Simulation summary

Crystal & Symmetry & System & Theory & Result \\
\hline
ZrSnTe4 & Imm2 & - & DFT (r2SCAN) & D(E) averaged from about 0.2 eV below to about 0.2 eV above EF 0.298 states/eV per atom \\
Ta₃RhFe₂Al₃ & #189 & on the lattice of Hf3RhFe2Al3 & hybrid DFT (HSE06) & calculated energy gap 0.00 eV \\
CuNiSnSe₄ & #74 & - & DFT (r2SCAN) & formation energy per atom -0.34 eV atom⁻¹ \\
WMoCo & Imm2 & - & hybrid DFT (HSE06) & calculated energy gap 0.00 eV \\
Ta₉S₈ & #1 & - & DFT-PBEsol & mean atomic volume 17.4 Å3/atom \\
AgLiMnAsTe₄ & #82 & - & DFT-PBEsol & D(E) averaged from about 0.2 eV below to about 0.2 eV above EF 0.199 states/eV per atom; spin polarization ratio near the Fermi energy 57.11 %; maximum site-projected spin moment 3.777 μ_B \\
Al₄NP₂As & #25 & - & DFT-PBEsol & VRH shear modulus G 49.16 GPa; VRH-averaged elastic modulus E 126.2 GPa; polycrystalline Poisson's ratio ν (Hill average) 0.284; Vickers hardness (empirical model) 7.424 GPa; isotropic aggregate VP 7.350 km s⁻¹ \\
Hf₅MoNi₄ & #123 & - & DFT (r2SCAN) & D(E) averaged from about 0.2 eV below to about 0.2 eV above EF 0.872 states/eV per atom; VRH shear modulus G 48.43 GPa; VRH-averaged elastic modulus E 131.9 GPa; C11 228.8 GPa; C12 129.9 GPa; C13 123.4 GPa \\